First-principles data

- He + Nb system (two neutral atoms in free space), lowest electronic state found, head-on collision, by centre-of-mass energy: scalar-relativistic CCSD(T) (remark: not checked against measurements) minimum approach distance at an energy of 1 eV 1.608 angstrom, minimum approach distance at an energy of 3 eV 1.403 angstrom, minimum approach distance at an energy of 10 eV 1.155 angstrom, minimum approach distance at an energy of 30 eV 0.903 angstrom, minimum approach distance at an energy of 100 eV 0.639 angstrom, minimum approach distance at an energy of 300 eV 0.4423 angstrom
- hexagonal tungsten monocarbide (WC) in P-6m2, No. 187, random distribution of O on the C sublattice, 11.8 per 100 lattice sites, or 24% of the C sites: r2SCAN on PBEsol geometries N(E_F) 0.32 states/(eV atom)
- amorphous indium gallium zinc oxide with an atomic ratio of In:Ga:Zn = 1:3:6, O atom (bonded to 1 In, 1 Ga and 1 Zn; to 1 In, 1 Ga and 2 Zn without the defect; 3.60 Å from the defect) at an O vacancy (charge +2; the missing O was bonded to 1 Ga and 3 Zn; nearest metals Zn at 2.2 Å, Ga at 2.5 Å, Zn at 2.6 Å, Zn at 2.7 Å and Zn at 3.4 Å): r²SCAN (remark: such values missed their lab check; a learned potential made the glass) ¹⁷O NMR quadrupolar coupling parameter C_Q 4.59 MHz, asymmetry η_Q of the quadrupole coupling tensor 0.73
- unimolecular gas-phase decomposition of Si5H12 to Si(SiH3)3 + SiH3: CCSD(T)//ωB97X-D3(BJ) (remark: not checked against measurements) bond strength (BDE, 0 K) 3.12 eV
- clean CoSi2(111) surface with Si–Co–Si trilayer termination, Cl atom (in CH3Cl2Si; bonded to Si) of reacted SiMeCl3 (split into CH3Cl2Si (on Co and Si) and Cl (on Co and Si)), coverage 0.91 per nm²: PBEsol ΔSCF on r2SCAN+rVV10 geometries (remark: its lab check passed, but had no case like this; other products may be lower) Fermi-referenced Cl 2p3/2 XPS binding energy calibrated to a single measured peak 198.85 eV
- wurtzite CoO(0001) with 5.7 bridging OH per nm² (a model of native cobalt oxide), reaction O-H* + Hf(NMe2)4 → O-Hf(NMe2)3* + HNMe2 (Hf(NMe2)4 = tetrakis(dimethylamido)hafnium) at a full inhibitor layer of acetylacetone (enol) (bound by Hacac + OH* → C5H7O2* + H2O; 2.8 per nm²), 1.40 nm² cell, gas at 10 Pa: transition-state theory on r2SCAN+rVV10 (remark: not checked against measurements; from a constrained structure, not a true saddle; the true top may be higher; with estimated vibrations) log10 of the net rate per site in s⁻¹ at 150 °C, ignoring competing reactions -15.8, log10 of the net rate per site in s⁻¹ at 250 °C, ignoring competing reactions -13.9, log10 of the net rate per site in s⁻¹ at 350 °C, ignoring competing reactions -12.5
- unsupported ultrathin film of rutile-phase GeO2 (P42/mnm) consisting of 4 cation planes parallel to (110), bare: one-shot HSE06 on r2SCAN+rVV10 orbitals and geometries (remark: not checked against measurements) surface energy σ (mean of both faces) 1.03 J/m2, energy above the bulk P42/mnm rutile phase 286.9 meV per cation
- aqueous [Ni(C4H2O4)(H2O)5] complex, octahedral, triplet, ligand bound by 1 carboxyl O; ligand, in any protonation state: maleate: B3LYP-D4/C-PCM with no outer waters r(O–H) for the most positive H 0.971 angstrom, zero-point energy 485.0 kJ/mol, coordination number of nickel 6
- gaseous LaH2(NH2)⁻, doublet, anion of: amidodihydridolanthanum: ωB97X-D3(BJ) La Hirshfeld charge 0.01 e, net Hirshfeld charge on each monatomic H ligand of the central La -0.32 e, Hirshfeld charge of the amido ligand -0.36 e, unpaired spin population on lanthanum from Hirshfeld analysis 0.97, Hirshfeld atomic spin population of each lone hydrogen atom on the central lanthanum 0.01, net spin population on the amido moiety in the Hirshfeld scheme 0.01
- gas-phase dissociation Si(SiMe3)Cl2 → Si(SiMe3)Cl + Cl: B2GP-PLYP-D3(BJ)//ωB97X-D3(BJ) (remark: not checked against measurements) bond strength (BDE, 0 K) 3.76 eV
- tetragonal CaGa4 in I4/mmm, No. 139, r2SCAN structure: r²SCAN ρ₀λ product along a (constant mean free path approximation) 16.6 ×10⁻¹⁶ Ω m², product of bulk resistivity and electron mean free path for current along c, with constant mean free path 52.0 ×10⁻¹⁶ Ω m², ρ_0λ from the directionally averaged conductivity in the constant-mean-free-path approximation 21.4 ×10⁻¹⁶ Ω m²
- cubic BAs in F-43m, Mo on B's site, charge +1, 2 unpaired electrons, no free-carrier scattering: HSE06 (partly with r2SCAN force constants) + T-matrix and Boltzmann transport (remark: the same calculation in r2SCAN missed its lab check on dopants that give free carriers; leaves out scattering by the defect's spin or reorientation; from a small supercell, whose images affect the defect strongly) critical defect concentration for a 10% drop in κ_L at room temperature 3.5e+17 per cm³, critical defect concentration for a 50% drop in κ_L at room temperature 3.7e+18 per cm³
- gas-phase dissociative electron attachment e⁻ + Si(CH2Ph)Cl3 → SiCl3 + CH2Ph⁻: r2SCAN-D4//ωB97X-D3(BJ) (remark: not checked against measurements) reaction threshold energy from thermochemistry at 0 K 2.30 eV
- β-gallium sesquioxide, H in an interstitial position next to N on the O site, in its lowest form at each charge: HSE06 (remark: the pair may not be bound; not checked against measurements) minimum eigenvalue of the elastic dipole tensor P(q = +2), electron chemical potential at the VBM (positive for a defect that expands the host) -5.0 eV, intermediate principal value of the elastic dipole tensor (positive = expansive) for charge state +2, Fermi level at the VBM 9.0 eV, largest eigenvalue of the defect force-dipole tensor at charge +2, with the Fermi level at the valence band edge (positive when the defect expands the lattice) 12.3 eV
- antipolar Pbca polymorph of ZrO2 co-substituted with lanthanum (6.25% of metal sites) and titanium (3.12% of metal sites) and compensated by oxygen vacancies (1.56% of oxygen sites), stress-free, one quasi-random Zr29La2TiO63 cell: LDA (remark: not checked against measurements) short lattice constant of the pseudocubic cell 5.009 angstrom, b_pc (a_pc ≤ b_pc ≤ c_pc) 5.065 angstrom, length of the longest pseudocubic cell edge 5.222 angstrom
- monoclinic indium gallium zinc oxide (InGaZnO4) in P2/m, No. 10, O vacancy next to an O vacancy, Ga and Zn ordered in rows, charge +2, on the O site with 1 Zn at 1.98 Å and 3 In at 2.15 to 2.17 Å, atom: O with 2 Ga at 1.89 to 1.93 Å and 2 Zn at 2.04 to 2.09 Å, 4.3 Å from the defect: r²SCAN (remark: the vacancy's electrons may be shared out unevenly) ground-state Bader charge of O -1.30 e, change in O Bader charge relative to the perfect crystal 0.00 e
- P + Cl⁺ dissociation channel of gas-phase PCl⁺: ωB97M-V//ωB97X-D3(BJ) (remark: not checked against measurements) D(0 K) 7.39 eV
- H interstitial inside the layer of free-standing monolayer 1T-PtSe2: HSE06 (remark: not checked against measurements) binding energy of the free neutral atom to the sheet (positive if bound) 1.29 eV
- the gas-phase dissociative ionization e⁻ + MoCp(CO)2 → Mo(CO)2 + Cp⁺ + 2 e⁻: PBE0-D3(BJ)//ωB97X-D3(BJ) (remark: not checked against measurements; a ground state's spin is unsure) reaction threshold energy from thermochemistry at 0 K 12.56 eV
- clean (0001)-oriented α-Al2O3 surface, Si atom (bonded to 3 O of the surface) of reacted SiH2 (split into Si (on O) and 2 × H (on Al)), coverage 0.73 per nm²: HSE06 ΔSCF on r2SCAN+rVV10 geometries (remark: its lab check passed, but had no case like this; other products may be lower) Si 2p3/2 binding energy (referenced to the vacuum level of the adsorbate-free surface, calibrated to one measured line) 106.45 eV
- reaction Ir(CH2CHCHCH2)(Cp)* + O* → Ir(Cp)* + CH2CHCHCH2O* on Ir(211): rev-vdW-DF2 (remark: this method puts whole depositions too far uphill) ΔE_rxn (species adsorbed separately) -1.05 eV
- reaction Cu(dmap)2* + H* → Cu(dmap)* + Hdmap* on Al-terminated θ-CuAl2(001), Hdmap: 1-dimethylamino-2-propanol, dmap: 1-dimethylamino-2-propoxide: harmonic transition-state theory on RPBE//rev-vdW-DF2 (remark: an earlier saddle may be higher) log10 of the forward rate constant in site⁻¹ s⁻¹ at 200 °C and unit coverages -2.7, log10 of the forward rate constant in site⁻¹ s⁻¹ at 300 °C and unit coverages 0.0, log10 of the forward rate constant in site⁻¹ s⁻¹ at 400 °C and unit coverages 1.9, log10 of the reverse rate constant in s⁻¹ at 300 °C, per site at unit coverages 2.0
- the gas-phase reaction BCl2(NHtBu) → BCl2(NH2) + Me2C=CH2: ωB97M(2)//PBE0-D3(BJ) (remark: not checked against measurements) single-step barrier height in enthalpy at 298 K 303.3 kJ/mol
- amorphous indium gallium zinc oxide with an atomic ratio of In:Ga:Zn = 2:1:1, O atom (neighbours In at 2.06 Å (which has 5 O), In at 2.13 Å (4 O), In at 2.25 Å (6 O), In at 2.38 Å (5 O); 2.56 Å from the defect) at interstitial H (charge -1; as H on metal; nearest metals In at 1.9 Å, In at 2.0 Å, Ga at 3.2 Å, Ga at 3.3 Å and In at 3.3 Å): LAK on r2SCAN geometries (remark: such values missed their lab check; a learned potential made the glass; usually not the lowest form at this charge) ¹⁷O NMR quadrupolar coupling parameter C_Q 1.45 MHz, asymmetry η_Q of the quadrupole coupling tensor 0.30